At the r²SCAN level, a neutral Hf interstitial in Hf5Pt3 (P63/mcm) (32-atom cell) shows a density of states within about 0.4 eV of the Fermi level of 0.826 states/eV per atom.
At the DFT-LDA level, Sn replacing P (Sn$_{P}$) (4-fold site) in β-tungsten diphosphide (1 out of 24) shows a density of states within about 0.4 eV of the Fermi level of 0.225 states/eV per atom.
According to GGA-PBEsol, CrAu3 (I4/mmm) has a density of states within about 0.4 eV of the Fermi level of 0.353 states/eV per atom and a largest spin moment on one atom of 3.684 μB.
According to HSE, ZrNi12 (C2/m) has a density of states within about 0.4 eV of the Fermi level of 0.325 states/eV per atom, a spin polarisation near the Fermi level of -10.71 % and a largest spin moment on one atom of 0.838 μB.
At the HSEsol level, Ir$_{4}$PdTi$_{11}$ (Immm) (pair in the close arrangement) shows a density of states within about 0.4 eV of the Fermi level of 0.850 states/eV per atom.
According to optB88-vdW, a neutral Ca self-interstitial (Ca$_{i}$) in Al$_{4}$Ga$_{3}$AgCa$_{2}$ (P$\bar{4}$m2) (calculated in a cell of 30 atoms) has a density of states within about 0.4 eV of the Fermi level of 0.306 states/eV per atom.
According to r²SCAN+SOC, La substituting for Sr in SrCa2Ga2 (P4/mbm) (1 in 6) has a density of states within about 0.4 eV of the Fermi level of 0.730 states/eV per atom.
At the HSE level, Pt replacing Pd (Pt$_{Pd}$) in a sheet of Pd$_{2}$FeO$_{6}$ (1 out of 8) (remark: doubtful: the result may owe much to the strain of another method's geometry) shows a density of states within about 0.4 eV of the Fermi level of 0.006 states/eV per atom, a net spin moment of the cell of 8 μB and a largest spin moment on one atom of 3.003 μB.
At the GGA-PBEsol level, neutral Te on the Hf site (Te$_{Hf}$) in ZrHfCTe (P6$_{3}$mc) (calculated in a cell of 32 atoms) shows a density of states within about 0.4 eV of the Fermi level of 0.273 states/eV per atom.
At the r²SCAN+D3(BJ) level, WNb$_{2}$S$_{6}$ (C2/m) shows a density of states within about 0.4 eV of the Fermi level of 0.313 states/eV per atom.
At the MS1 level, Na replacing Sr (Na$_{Sr}$) in PdSr$_{2}$Ba (Cmcm) (1 out of 12) shows a density of states within about 0.4 eV of the Fermi level of 0.671 states/eV per atom.
According to LDA+SOC, Ge replacing Al (Ge$_{Al}$) (next to 2 Al, 8 Cu and 2 Ti) in Al$_{2}$Cu$_{4}$NiTi (Pmmm) (25% Ge-doped, +1% (010) epitaxial strain ({100} in tetragonal indexing)) has a density of states within about 0.4 eV of the Fermi level of 0.573 states/eV per atom.
According to DFT-LDA, Cd substituting for Ag (site 3 of 3) in Ag6Zn6Sn (C2/m) (1 in 12) (remark: doubtful: the cells may differ in a second way, such as a distortion that only some of them made, so their differences needn't come from the stated change) has a density of states within about 0.4 eV of the Fermi level of 0.254 states/eV per atom.
At the GGA-PBEsol level, a neutral Hf vacancy (next to 12 Al, 1 Hf and 3 Sc) in ScHf3Al8 (P3m1) (36-atom cell) shows a density of states within about 0.4 eV of the Fermi level of 0.407 states/eV per atom.
At the HSE level, Cr$_{8}$V (I4/mmm) shows a density of states within about 0.4 eV of the Fermi level of 0.406 states/eV per atom.
According to r²SCAN, Ga$_{4}$Rh$_{3}$La$_{2}$Mg (P$\bar{4}$m2) has a density of states within about 0.4 eV of the Fermi level of 0.682 states/eV per atom.